DFT results

Q: What does DFT (LDA) give for Zn3GaN (Pm-3m)?
A: The electronic density of states near the Fermi level (within about 0.2 eV) is 0.490 states/eV per atom.

Task: estimate the DFT-r2SCAN result for SnSiO4 (P21/c).
Answer: heat of formation -2.3 eV atom⁻¹

Task: estimate the WC result for InGa2Al3As6 (Cm).
Answer: theoretical VBM–CBM gap 0.7 eV

Task: estimate the DFT-PBEsol result for MgCdSe2 (P3m1).
Answer: lowest zone-center optical phonon frequency (negative if imaginary) 22.13 cm⁻¹

Q: What does HSE06@PBE give for InGaS2 (P-3m1)?
A: The theoretical VBM–CBM gap is 1.7 eV.

Task: estimate the LAK result for ZrGeO4 (zirconium germanate) (P-4m2) (remark: doubtful: it includes the strain energy of another functional's geometry).
Answer: heat of formation -2.6 eV atom⁻¹

Task: estimate the PET-OMat-S (machine-learned potential) result for CuAu-type InGaAs2.
Answer: isotropic shear modulus μ (Hill approximation) 28.92 GPa, VRH Young's modulus 73.13 GPa, E − E(P3m1) -11.75 meV per atom, ν_H 0.265, empirically predicted hardness H_V 4.367 GPa and longitudinal acoustic velocity (polycrystalline average) 4.167 km/s

Q: What does PET-OMAD-S (machine-learned potential) give for SrSnO2 (P21/m) (+2.25% shear strain between [001] and [010])?
A: The strain energy per atom is 0.968 meV per atom and the τ_shear is 0.679 GPa.

Task: estimate the DFT-r2SCAN result for AlInGa4P4As2 (Cm) ((100) in-plane biaxial strain of +2%, no out-of-plane cell relaxation).
Answer: theoretical minimum direct band gap 1.393 eV

Task: estimate the SCAN result for Sn3Ge5 (P3m1).
Answer: electronic density of states near the Fermi level (within about 0.2 eV) 0.141 states/eV per atom

Q: What does LAK give for CoCu (C2/m)?
A: The net spin moment is 0.9 Bohr magnetons per atom.

Q: What does DFT-PBEsol give for LaYAl2O6 (P4/mmm) (uniaxial strain ∥ [001]: +1.6%)?
A: The cell length a is 5.251 angstrom, the c-axis lattice parameter is 3.778 angstrom, the theoretical density is 6.022 g/cm^3, the avg. NN distance r_NN is 2.017 angstrom, the minimum first-shell distance around Al is 1.857 angstrom and the longest Al bond length in the first coordination shell is 1.889 angstrom.

Task: estimate the revPBE result for EuGe2-type calcium disilicide.
Answer: electronic density of states near the Fermi level (within about 0.2 eV) 0.174 states/eV per atom, avg. Fermi velocity v_F 6.230 10⁵ m/s and E − E(R-3m) 20.77 meV per atom

Task: estimate the PET-MAD-S 1.6 (machine-learned potential) result for Ta4CN2 (I4/mmm).
Answer: volume per atom 12 Å³ per atom

Q: What does PBE+D3(BJ) give for WMoS2Se2 (P3m1) (strained +3.6% in shear between [11-20] and [0001])?
A: The avg. NN distance r_NN is 2.455 angstrom, the minimum first-shell distance around W is 2.410 angstrom and the longest W bond length in the first coordination shell is 2.532 angstrom.

Task: estimate the HSE06@PBE result for AgGaSeTe (Cc) (ε_biax = +2.4% in the (001) plane).
Answer: theoretical minimum direct band gap 1.092 eV

Q: What does DFT-PBE give for RuCuHg2 (P4/mmm)?
A: The electronic density of states near the Fermi level (within about 0.2 eV) is 0.710 states/eV per atom, the avg. Fermi velocity v_F is 3.978 10⁵ m/s, the spin polarisation in the vicinity of the Fermi level is -49.73 % and the largest atomic spin magnetic moment is 1.037 Bohr magnetons.

Q: What does GW (G0W0 from PBE) give for NaCl-type barium oxide?
A: The theoretical minimum direct band gap is 3.229 eV.
As measured, it has a smallest direct gap of 3.98 eV (NaCl type, single crystal, 2 K, direct gap at X point).

Q: What does DFT-PBE give for HfTiCSi (R3m)?
A: The electronic density of states near the Fermi level (within about 0.2 eV) is 0.414 states/eV per atom and the avg. Fermi velocity v_F is 4.671 10⁵ m/s.

Q: What does rVV10 give for InGa3N3Sb (P3m1)?
A: The theoretical VBM–CBM gap is 0.0 eV.

Task: estimate the HSEsol result for a free-standing 2D crystal of ScTeCl.
Answer: E_vac − E_CBM 4.7 eV

Q: What does DFT-PBEsol give for LiBS2 (lithium metathioborate) (P3m1) (uniaxial strain ∥ [0001]: -2%)?
A: The theoretical minimum direct band gap is 1.304 eV.

Q: What does MACE-MPA-0+D3(BJ) (machine-learned potential) give for GeTi2O6 (C222) (remark: without LO-TO splitting)?
A: The top zone-centre optical mode is 936 cm⁻¹.

Task: estimate the DFT-PBE result for MgGeN2 (magnesium germanium nitride) (P3m1) (uniaxial strain ∥ [0001]: -1.6%).
Answer: volume per atom 12 Å³ per atom

Q: What does DFT-PBEsol give for SnO2 (tin dioxide) (I41/amd) (at the lattice parameters of TiO2)?
A: The theoretical VBM–CBM gap is 3.3 eV.
When unstrained SnO2 (tetragonal, P42/mnm) is measured, the band gap is 3.6 eV.

Q: What does PBE+D3(BJ) give for Cd2PI (R3m) (ε_biax = -1% in the (0001) plane)?
A: The ε_⊥ (normal to the (0001) plane) is 0.590 %.

Task: estimate the DFT-r2SCAN result for W2TeS6O3 (Cmmm) (remark: doubtful: it includes the strain energy of another functional's geometry).
Answer: heat of formation -0.5 eV atom⁻¹

Task: estimate the DFT-PBE result for In2PAs (P-4m2) (strained +4.5% in shear between [001] and [100]) (remark: without LO-TO splitting).
Answer: top zone-centre optical mode 287 cm⁻¹

Task: estimate the DFT-r2SCAN result for NbMoN2 (P-6m2) (at 10 GPa).
Answer: volume per atom 10 Å³ per atom

Task: estimate the DFT-PBEsol result for HfZrN2 (Pmmn) (ε_biax = -2% in the (001) plane).
Answer: theoretical VBM–CBM gap 0.0 eV

Q: What does DFT (LDA) give for CdZnGe4O10 (Amm2) (ε_biax = -0.8% in the (001) plane) (remark: doubtful: it relaxed to a cell whose proportions differ from the given one's by over 8%)?
A: The strain energy per atom is 0.989 meV per atom and the average in-plane stress (tensile positive) is -1.819 GPa.

Q: What does DFT-PBE give for W2MoSi4Ge2 (C2) (-1.2% biaxial strain in the (001) plane)?
A: The strain energy per atom is 4.885 meV per atom and the average in-plane stress (tensile positive) is -4.621 GPa.